* tetragonal As<sub>2</sub>Ca<sub>4</sub>N [I4/mmm]: r²SCAN ε<sub>1</sub> at 633 nm 2.9, imaginary relative permittivity (2nk) at 633 nm 0.28
* orthorhombic In<sub>3</sub>La<sub>7</sub> [Immm]: r²SCAN ε<sub>1</sub> at 633 nm -6.5, imaginary relative permittivity (2nk) at 633 nm 26
* hexagonal B<sub>2</sub>Ir<sub>3</sub>Y [P6/mmm]: r²SCAN ε<sub>1</sub> at 633 nm 9.5, imaginary relative permittivity (2nk) at 633 nm 18
* hexagonal Co<sub>2</sub>NiSc<sub>3</sub>Sn<sub>3</sub> [P-62m]: r²SCAN ε<sub>1</sub> at 633 nm 11, imaginary relative permittivity (2nk) at 633 nm 26
* monoclinic CS<sub>2</sub>Te<sub>3</sub>Y<sub>6</sub> [C2/m]: r²SCAN ε<sub>1</sub> at 633 nm 7.2, imaginary relative permittivity (2nk) at 633 nm 7.7
* cubic AgCuMgZr [F-43m]: r²SCAN ε<sub>1</sub> at 633 nm 0.59, imaginary relative permittivity (2nk) at 633 nm 13
* tetragonal Ca<sub>2</sub>Pd<sub>3</sub>PtSb<sub>4</sub> [P-4m2]: r²SCAN ε<sub>1</sub> at 633 nm -6.2, imaginary relative permittivity (2nk) at 633 nm 7.8
* Pd8AuSn6 [R-3]: r²SCAN ε<sub>1</sub> at 633 nm -8.8, imaginary relative permittivity (2nk) at 633 nm 13
* hexagonal AuScSn [P6<sub>3</sub>mc]: r²SCAN ε<sub>1</sub> at 633 nm 16, imaginary relative permittivity (2nk) at 633 nm 24
* trigonal LaPt<sub>2</sub>SrZn<sub>2</sub> [P-3m1]: r²SCAN ε<sub>1</sub> at 633 nm -8.5, imaginary relative permittivity (2nk) at 633 nm 13
* tetragonal AlCu<sub>2</sub>La<sub>2</sub> [P4/mbm]: r²SCAN ε<sub>1</sub> at 633 nm -1.8, imaginary relative permittivity (2nk) at 633 nm 16
* Er2Mo2C3 [C2/m]: r²SCAN ε<sub>1</sub> at 633 nm -0.74, imaginary relative permittivity (2nk) at 633 nm 15
* monoclinic Al<sub>2</sub>Pd<sub>2</sub>Zn<sub>3</sub> [C2/m]: r²SCAN ε<sub>1</sub> at 633 nm -5.9, imaginary relative permittivity (2nk) at 633 nm 22
* Y6Bi3Sb2Te [C2/m]: r2SCAN+rVV10 ε<sub>1</sub> at 633 nm 11, imaginary relative permittivity (2nk) at 633 nm 11
* Mg3Ir2P2 [Cmcm]: r²SCAN ε<sub>1</sub> at 633 nm 0.80, imaginary relative permittivity (2nk) at 633 nm 13
* hexagonal CeCuGe [P6<sub>3</sub>/mmc]: r²SCAN ε<sub>1</sub> at 633 nm 0.84, imaginary relative permittivity (2nk) at 633 nm 18
* tetragonal Pd<sub>3</sub>Ti<sub>2</sub>Zr [P4/mmm]: r²SCAN ε<sub>1</sub> at 633 nm -8.5, imaginary relative permittivity (2nk) at 633 nm 14
* hexagonal SnSrZn [P6<sub>3</sub>/mmc]: r²SCAN ε<sub>1</sub> at 633 nm 3.3, imaginary relative permittivity (2nk) at 633 nm 30
* rhombohedral AlBa<sub>2</sub>Pd [R3m]: r2SCAN+rVV10 ε<sub>1</sub> at 633 nm -8.4, imaginary relative permittivity (2nk) at 633 nm 8.6
* monoclinic Al<sub>2</sub>AuCu<sub>3</sub> [C2/m]: r²SCAN ε<sub>1</sub> at 633 nm -12, imaginary relative permittivity (2nk) at 633 nm 19
* tetragonal CrRuTaTi [P4mm]: r²SCAN ε<sub>1</sub> at 633 nm 16, imaginary relative permittivity (2nk) at 633 nm 24
* orthorhombic CuLa<sub>2</sub>Pd<sub>3</sub> [Pmm2]: r²SCAN ε<sub>1</sub> at 633 nm 6.9, imaginary relative permittivity (2nk) at 633 nm 16
* orthorhombic Cu<sub>2</sub>Sc<sub>2</sub>Sn [Cmmm]: r²SCAN ε<sub>1</sub> at 633 nm -0.61, imaginary relative permittivity (2nk) at 633 nm 17
* monoclinic Au<sub>3</sub>InMg [Cm]: r²SCAN ε<sub>1</sub> at 633 nm -23, imaginary relative permittivity (2nk) at 633 nm 24